DFT results

1. alpha-quartz silicon dioxide [P3221], Au substitutional on Si, charge -2, spin 1/2, about C1 symmetry, nucleus: O with 1 Si at 1.56 Å and 1 Au at 2.22 Å, 2.22 Å from the atom with the most spin: PBEsol on HSE06 geometries ¹⁷O A_iso -72.6 MHz, ¹⁷O axial hyperfine parameter b with A∥ = a + 2b -25.4 MHz, spin density integrated over the atom's Voronoi cell 0.164 electrons
2. hexagonal La2O3 [P-3m1], N on O's site, charge 0, spin 1/2, on the O site with 6 La at a mean 2.73 Å, about D3d symmetry, nucleus: O with 4 La at 2.37 to 2.43 Å, 3.14 Å from the atom with the most spin, mean of 6 alike: PBEsol on HSE06 geometries ¹⁷O A_iso -0.41 MHz, ¹⁷O axial hyperfine parameter b with A∥ = a + 2b -1.52 MHz, ¹⁷O NQCC -0.35 MHz, spin density integrated over the atom's Voronoi cell 0.009 electrons
3. zinc(II) oxide, defect pair of an O vacancy and a Zn vacancy, charge +1, spin 1/2, about C1 symmetry, nucleus: O with 3 Zn at 1.89 to 1.90 Å, 3.5 Å from the atom with the most spin: hybrid DFT (HSE06) ¹⁷O A_iso -3.49 MHz, ¹⁷O axial hyperfine parameter b with A∥ = a + 2b -3.48 MHz, ¹⁷O NQCC 3.22 MHz, quadrupolar asymmetry parameter ηQ 0.05, spin density integrated over the atom's Voronoi cell 0.019 electrons, spin-up minus spin-down s occupation in the atom's PAW sphere 0.001 electrons
4. sapphire (aluminum oxide), Ga substitutional on Al, charge -1, spin 1/2, about C3 symmetry, nucleus: O with 3 Al at 1.81 to 1.92 Å, 2.26 Å from the atom with the most spin, mean of 3 alike: r²SCAN on HSE06 geometries (remark: this charge is never the stable one; in a test radical the isotropic part was over 25% off the all-electron value) ¹⁷O A_iso -53.7 MHz, ¹⁷O axial hyperfine parameter b with A∥ = a + 2b -5.27 MHz